{"compound": "monoclinic AlGaO₃", "space_group": "Cm, No. 8", "method": "LDA", "direction-averaged hole mass m_h (harmonic mean) [mₑ]": 4.088}
{"compound": "trigonal AlAsGaSb", "space_group": "P3m1, No. 156", "method": "PBE+D3(BJ)", "heat of formation [eV per atom]": -0.20}